Simulation summary

Crystal, Case, Functional, Remark, Result
free pair of neutral hydrogen and lanthanum atoms, "lowest-energy state found, ratio of the interatomic potential to the unscreened nuclear repulsion", scalar-relativistic r2SCAN, not checked against measurements; r2SCAN's free La atom has a configuration that isn't the lowest in CCSD(T), screening function at an interatomic distance of 1 Å 0.0157; screening function at an interatomic distance of 1.1 Å 0.0104; screening function at an interatomic distance of 1.2 Å 0.00633; screening function at an interatomic distance of 1.3 Å 0.00322; screening function at an interatomic distance of 1.4 Å 0.000618; screening function at an interatomic distance of 1.5 Å -0.00148
HCOOH on the (10-15) surface of ruthenium, -, RPBE//rev-vdW-DF2, "the same calculation in rev-vdW-DF2 missed its lab check on binding energies; some starts fell apart, so it may be short-lived", Gibbs free energy change on adsorption (harmonic) at 200 °C and 10 Pa 0.75 eV; Gibbs free energy change on adsorption (harmonic) at 300 °C and 10 Pa 1.01 eV; Gibbs free energy change on adsorption (harmonic) at 400 °C and 10 Pa 1.26 eV
bond-breaking step that turns adsorbed CO₂ into adsorbed CO plus oxygen adatom on N/Ti-terminated TiN(100), -, rev-vdW-DF2, this method missed its lab check, "activation energy from the adsorbed reactant 0.63 eV; apparent activation barrier, referenced to the gas-phase reactant -0.25 eV"
"AlHMe2 adsorbed on Si0.5Ge0.5(100)-(2×1), with one H on each dimer atom", "adsorbed as the whole molecule, 0.82 per square nanometre", HSE06-D3//r2SCAN+rVV10, "not checked against measurements; one random arrangement of the alloy; counts from the monomer, though the vapour can be largely dimers", adsorption energy E_ads (negative = exothermic) -0.91 eV